Calculated properties

the reaction Ru(C6H6)(chd)(g) → Ru(s) + 5/3 C6H6(g) + C2H4(g) (chd: 1,3-cyclohexadiene) was studied in r²SCAN+rVV10//rev-vdW-DF2 (remark: this method missed its lab check, putting depositions too far uphill), where its electronic energy change of the reaction, ΔE equals -0.69 eV, its Gibbs free energy of reaction at 200 °C and 1 bar partial pressure of each gas equals -2.05 eV, its Gibbs free energy of reaction at 300 °C and 1 bar partial pressure of each gas equals -2.31 eV and its Gibbs free energy of reaction at 400 °C and 1 bar partial pressure of each gas equals -2.57 eV.
MoO2Br2(g) + 3 CH3OH(g) → Mo(s) + 3 HCHO(g) + 2 HBr(g) + 2 H2O(g) was studied in optB88-vdW//rev-vdW-DF2 (remark: this method missed its lab check, putting depositions too far uphill), where its electronic energy change of the reaction, ΔE equals 4.31 eV, its Gibbs free energy of reaction at 200 °C and 1 bar partial pressure of each gas equals 1.93 eV, its Gibbs free energy of reaction at 300 °C and 1 bar partial pressure of each gas equals 1.53 eV and its Gibbs free energy of reaction at 400 °C and 1 bar partial pressure of each gas equals 1.13 eV.
Within RPBE//rev-vdW-DF2, the reaction Ir(acac)3(g) + 69/2 H2O2(g) → Ir(s) + 15 CO2(g) + 45 H2O(g) (acac: acetylacetonate) (remark: this method missed its lab check, putting depositions too far uphill) is found to have an electronic energy change of the reaction, ΔE of -110.40 eV, a Gibbs free energy of reaction at 200 °C and 1 bar partial pressure of each gas of -127.36 eV, a Gibbs free energy of reaction at 300 °C and 1 bar partial pressure of each gas of -130.69 eV and a Gibbs free energy of reaction at 400 °C and 1 bar partial pressure of each gas of -133.94 eV.
the reaction MoCl4(g) + 4 SiH3Cl(g) → MoSi2(s) + 2 SiCl4(g) + 6 H2(g) was studied in r²SCAN+rVV10//rev-vdW-DF2 (remark: this method missed its lab check, putting depositions too far uphill), where its electronic energy change of the reaction, ΔE equals -4.50 eV, its Gibbs free energy of reaction at 200 °C and 1 bar partial pressure of each gas equals -5.56 eV, its Gibbs free energy of reaction at 300 °C and 1 bar partial pressure of each gas equals -5.74 eV and its Gibbs free energy of reaction at 400 °C and 1 bar partial pressure of each gas equals -5.93 eV.
the reaction 1/2 [RhCl(CO)2]2(g) + 1/6 B2H6(g) → Rh(s) + 1/3 BCl3(g) + 2 CO(g) + 1/2 H2(g) was studied in optB88-vdW//rev-vdW-DF2 (remark: this method missed its lab check, putting depositions too far uphill), where its electronic energy change of the reaction, ΔE equals 1.14 eV, its Gibbs free energy of reaction at 200 °C and 1 bar partial pressure of each gas equals -0.43 eV, its Gibbs free energy of reaction at 300 °C and 1 bar partial pressure of each gas equals -0.72 eV and its Gibbs free energy of reaction at 400 °C and 1 bar partial pressure of each gas equals -1.01 eV.
the reaction Co(CO)4(g) + 2 SiH3N(CH3)2(g) → CoSi2(s) + 2 CH3NCH2(g) + 4 CO(g) + 4 H2(g) was studied in optB88-vdW//rev-vdW-DF2 (remark: this method missed its lab check, putting depositions too far uphill), where its electronic energy change of the reaction, ΔE equals 3.78 eV, its Gibbs free energy of reaction at 200 °C and 1 bar partial pressure of each gas equals -1.01 eV, its Gibbs free energy of reaction at 300 °C and 1 bar partial pressure of each gas equals -1.87 eV and its Gibbs free energy of reaction at 400 °C and 1 bar partial pressure of each gas equals -2.73 eV.
Within rev-vdW-DF2, the reaction Ni(CH2CHCH2)Cp(g) + 2 SiH4(g) → NiSi2(s) + CpH(g) + CH3CHCH2(g) + 3 H2(g) (remark: this method missed its lab check, putting depositions too far uphill) is found to have an electronic energy change of the reaction, ΔE of -2.41 eV, a Gibbs free energy of reaction at 200 °C and 1 bar partial pressure of each gas of -3.49 eV, a Gibbs free energy of reaction at 300 °C and 1 bar partial pressure of each gas of -3.72 eV and a Gibbs free energy of reaction at 400 °C and 1 bar partial pressure of each gas of -3.96 eV.
Within optB88-vdW//rev-vdW-DF2, the reaction Ta(N(CH3)2)5(g) + 4 SiH2I2(g) → TaSi2(s) + 2 SiI4(g) + 5 HCN(g) + 13/2 H2(g) + 5 CH4(g) (remark: this method missed its lab check, putting depositions too far uphill) is found to have an electronic energy change of the reaction, ΔE of 6.06 eV, a Gibbs free energy of reaction at 200 °C and 1 bar partial pressure of each gas of -4.00 eV, a Gibbs free energy of reaction at 300 °C and 1 bar partial pressure of each gas of -5.80 eV and a Gibbs free energy of reaction at 400 °C and 1 bar partial pressure of each gas of -7.60 eV.